DFT results

* HfZrO4 in Pc, Mg on Hf's site next to a vacancy of O, polar orthorhombic phase, Hf and Zr in alternate (001) planes, charge -1, spin 1/2, on the O site with 2 Hf and 1 Zr at a mean 2.11 Å, about C1 symmetry, nucleus: Hf with 6 O at 2.01 to 2.23 Å, 3.58 Å from the atom with the most spin: PBEsol on HSE06 geometries (remark: the isotropic part lacks core polarization) Hf-177 isotropic HFCC 82.5 MHz, dipolar ¹⁷⁷Hf hyperfine coupling constant T (A∥ = a_iso + 2T) 9.39 MHz
* monoclinic HfO2 in P2_1/c, Sr_Hf–V_O, charge +1, spin 1/2, on the O site with 3 Hf at a mean 2.08 Å, about C1 symmetry, nucleus: Hf with 7 O at 2.02 to 2.26 Å, 4.19 Å from the atom with the most spin: HSE06 hybrid DFT (remark: this charge is never the stable one; the isotropic part lacks core polarization) Hf-177 isotropic HFCC 1.95 MHz, dipolar ¹⁷⁷Hf hyperfine coupling constant T (A∥ = a_iso + 2T) 1.13 MHz